First-principles data

Task: estimate the DFT-HSE06 result for platinum substituting for iridium in W3Mo3RuIr [#146] (on 1 of 4 sublattice sites) (remark: doubtful: it includes the strain energy of another functional's geometry).
Answer: substitution energy 0.16 eV

Q: What does DFT-r2SCAN give for aluminum substituting for tin (site 2 of 2) in Zr2Sn3S10 [#164] (on 1 of 9 sublattice sites) (remark: doubtful: it includes the strain energy of another functional's geometry)?
A: The substitution energy is -0.27 eV.

Q: What does rVV10 give for Sc substituting for Mo (site 2 of 4) in Mo4SSeTe6 [P1] (1 in 16) (remark: doubtful: it relaxed to a cell whose proportions differ from the given one's by over 8%)?
A: The substitution energy is -1.63 eV.

Task: estimate the DFT-r2SCAN result for Pb substituting for Tl in TlCl [Fm-3m] (1 in 16).
Answer: substitution energy 1.46 eV

Q: What does r²SCAN+rVV10 give for V substituting for Ge in Ti4Co7Ge6 [Im-3m] (1 in 12)?
A: The substitution energy is 1.10 eV.

Q: What does DFT-HSE06 give for Ga substituting for Al in TiMo2Al [F-43m] (1 in 16)?
A: The substitution energy is 0.09 eV.

Task: estimate the DFT-HSE06 result for copper substituting for gallium in Ba2GaAl [#160] (on 1 of 7 sublattice sites).
Answer: substitution energy 1.17 eV

Task: estimate the PET-OMAD-S (machine-learned potential) result for Mg substituting for Al (next to 5 As and 1 P) in GaAl6P3As4 [C2/m] (1 in 18).
Answer: substitution energy -0.20 eV

Task: estimate the DFT-HSE06 result for platinum substituting for iridium in Mg5IrPd4 [#123] (on 1 of 4 sublattice sites).
Answer: substitution energy -1.18 eV

Task: estimate the DFT-r2SCAN result for Ba substituting for Cs in CsFeF4 [Pbcm] (1 in 4) (remark: not the ground state; doubtful: it includes the strain energy of another functional's geometry).
Answer: substitution energy -3.24 eV

Q: What does MACE-MPA-0 (machine-learned potential) give for palladium substituting for platinum in BaPtSnGe2 [#107] (on 1 of 5 sublattice sites)?
A: The substitution energy is 0.23 eV.

Q: What does DFT-HSE06 give for iridium substituting for tantalum in Ba2LaTaO6 [#148] (on 1 of 4 sublattice sites) (remark: doubtful: it includes the strain energy of another functional's geometry)?
A: The substitution energy is 8.58 eV.

Task: estimate the MACE-MPA-0 (machine-learned potential) result for tin substituting for aluminum (site 1 of 3) in GaAl3N2As2 [#6] (on 1 of 12 sublattice sites) (remark: doubtful: it relaxed to a cell whose proportions differ from the given one's by over 8%).
Answer: substitution energy 1.85 eV

Task: estimate the PET-OMat-S (machine-learned potential) result for Lu substituting for Cd in Cu2CdGeTe4 [I-42m] (1 in 4).
Answer: substitution energy -1.07 eV

Task: estimate the PET-OMat-S (machine-learned potential) result for Co substituting for Pd (site 2 of 3) in Hf4RhPd3 [Pm] (1 in 12).
Answer: substitution energy 0.55 eV

Task: estimate the MACE-MPA-0 (machine-learned potential) result for sulfur substituting for oxygen in Sc3InO [#166] (on 1 of 7 sublattice sites).
Answer: substitution energy 3.16 eV